Computed values

crystal	symmetry	theory	remark	result
CrWMo₂O₁₂	P1	revTPSS	doubtful: it includes the strain energy of another functional's geometry	energy of mixing from WMoO6 and CrMoO6 in the P21 structure 13.94 meV/atom
Ca₃SiGe₅	R3	DFT-PBE	-	formation energy -0.4 eV per atom